When a parallel-oriented WSe2 bilayer during a lateral shift of its top layer from AbA BcB to AbA CaC stacking (compressed along the stacking direction at 1 GPa, stacking written bottom first, anions in caps) is calculated with LDA (remark: not checked against measurements), the shear-type domain boundary energy (Frenkel-Kontorova) is 1.255 eV/nm, the tensile domain-wall energy per unit length in the FK model is 1.954 eV/nm and the tensile domain wall width (Frenkel-Kontorova model) is 5.06 nm.
We ran r2SCAN+rVV10 on a parallel bilayer of H-MoTe2 sliding from AbA BcB to AbA CaC stacking (sites lettered from the bottom, anions in capitals) (remark: not checked against measurements) and found that its shear-type domain boundary energy (Frenkel-Kontorova) is 0.832 eV/nm, its tensile domain-wall energy per unit length in the FK model is 1.339 eV/nm and its tensile domain wall width (Frenkel-Kontorova model) is 5.90 nm.
When a SnS2 bilayer with antiparallel layers shifting laterally from AbC AcB to AbC BaC stacking order (sites labeled bottom to top, uppercase for anions and lowercase for cations) is calculated with optB86b-vdW (remark: not checked against measurements; sensitive to the choice of valence shells), the shear-type domain boundary energy (Frenkel-Kontorova) is 0.753 eV/nm, the tensile domain-wall energy per unit length in the FK model is 1.220 eV/nm and the tensile domain wall width (Frenkel-Kontorova model) is 5.64 nm.
We ran r2SCAN+rVV10 on a parallel-oriented MoS2 bilayer during a lateral shift of its top layer from AbA BcB to AbA CaC stacking (-2% equibiaxial strain, bottom-up stacking notation, uppercase anions) (remark: not checked against measurements) and found that its shear-type domain boundary energy (Frenkel-Kontorova) is 0.947 eV/nm, its tensile domain-wall energy per unit length in the FK model is 1.538 eV/nm and its tensile domain wall width (Frenkel-Kontorova model) is 7.27 nm.
We ran optB86b-vdW on a bilayer of α-In2Se3 (fourfold side up) on α-In2Se3 (fourfold side down) sliding from AbBcA BaCcB to AbBcA CbAaC stacking (at -4% biaxial strain, sites lettered from the bottom, anions in capitals) (remark: not checked against measurements; a layer's own planes slip at some shifts, so it may keep its form only by symmetry; sensitive to the choice of valence shells) and found that its shear-type domain boundary energy (Frenkel-Kontorova) is 0.626 eV/nm, its tensile domain-wall energy per unit length in the FK model is 1.197 eV/nm and its tensile domain wall width (Frenkel-Kontorova model) is 6.91 nm.
We ran r2SCAN+rVV10 on R-stacked bilayer BN switching from Ab Bc to Ab Ca stacking by interlayer sliding (compressed along the stacking direction at 1 GPa, stacking written bottom first, anions in caps) (remark: not checked against measurements) and found that its shear-type domain boundary energy (Frenkel-Kontorova) is 0.852 eV/nm, its tensile domain-wall energy per unit length in the FK model is 1.357 eV/nm and its tensile domain wall width (Frenkel-Kontorova model) is 9.60 nm.
When a HfS2 bilayer with antiparallel layers shifting laterally from AbC AcB to AbC BaC stacking order (compressed along the stacking direction at 1 GPa, stacking written bottom first, anions in caps) is calculated with rev-vdW-DF2 (remark: not checked against measurements; sensitive to the choice of valence shells), the shear-type domain boundary energy (Frenkel-Kontorova) is 0.798 eV/nm, the tensile domain-wall energy per unit length in the FK model is 1.240 eV/nm and the tensile domain wall width (Frenkel-Kontorova model) is 6.12 nm.
We ran LDA on a PtS2 bilayer with antiparallel layers shifting laterally from AbC AcB to AbC BaC stacking order (-4% equibiaxial strain, bottom-up stacking notation, uppercase anions) (remark: not checked against measurements) and found that its shear-type domain boundary energy (Frenkel-Kontorova) is 0.869 eV/nm, its tensile domain-wall energy per unit length in the FK model is 1.547 eV/nm and its tensile domain wall width (Frenkel-Kontorova model) is 4.84 nm.
We ran LDA on a SnSe2 bilayer with antiparallel layers shifting laterally from AbC AcB to AbC BaC stacking order (compressed along the stacking direction at 8 GPa, stacking written bottom first, anions in caps) (remark: not checked against measurements) and found that its shear-type domain boundary energy (Frenkel-Kontorova) is 1.588 eV/nm, its tensile domain-wall energy per unit length in the FK model is 2.596 eV/nm and its tensile domain wall width (Frenkel-Kontorova model) is 2.51 nm.
When a parallel bilayer of WS2 sliding from AbA BcB to AbA CaC stacking (at -1% biaxial strain, sites lettered from the bottom, anions in capitals) is calculated with r2SCAN+rVV10 (remark: not checked against measurements), the shear-type domain boundary energy (Frenkel-Kontorova) is 0.973 eV/nm, the tensile domain-wall energy per unit length in the FK model is 1.558 eV/nm and the tensile domain wall width (Frenkel-Kontorova model) is 7.53 nm.
We ran rev-vdW-DF2 on a parallel-oriented MoSe2 bilayer during a lateral shift of its top layer from AbA BcB to AbA CaC stacking (-1% equibiaxial strain, bottom-up stacking notation, uppercase anions) (remark: not checked against measurements; sensitive to the choice of valence shells) and found that its shear-type domain boundary energy (Frenkel-Kontorova) is 0.936 eV/nm, its tensile domain-wall energy per unit length in the FK model is 1.491 eV/nm and its tensile domain wall width (Frenkel-Kontorova model) is 6.19 nm.
We ran rev-vdW-DF2 on a parallel bilayer of InSe sliding from AbbA BccB to AbbA CaaC stacking (at +2% biaxial strain, sites lettered from the bottom, anions in capitals) (remark: not checked against measurements; sensitive to the choice of valence shells) and found that its shear-type domain boundary energy (Frenkel-Kontorova) is 0.654 eV/nm, its tensile domain-wall energy per unit length in the FK model is 1.054 eV/nm and its tensile domain wall width (Frenkel-Kontorova model) is 5.10 nm.
When a HfSe2 bilayer with antiparallel layers shifting laterally from AbC AcB to AbC BaC stacking order (-2% equibiaxial strain, bottom-up stacking notation, uppercase anions) is calculated with rev-vdW-DF2 (remark: not checked against measurements; rough, as the gap is nearly or fully closed; sensitive to the choice of valence shells), the shear-type domain boundary energy (Frenkel-Kontorova) is 0.657 eV/nm, the tensile domain-wall energy per unit length in the FK model is 1.051 eV/nm and the tensile domain wall width (Frenkel-Kontorova model) is 7.22 nm.
When a parallel GaS homobilayer undergoing a sliding-induced stacking transition from AbbA BccB to AbbA CaaC (sites labeled bottom to top, uppercase for anions and lowercase for cations) is calculated with LDA (remark: not checked against measurements), the shear-type domain boundary energy (Frenkel-Kontorova) is 0.717 eV/nm, the tensile domain-wall energy per unit length in the FK model is 1.162 eV/nm and the tensile domain wall width (Frenkel-Kontorova model) is 7.04 nm.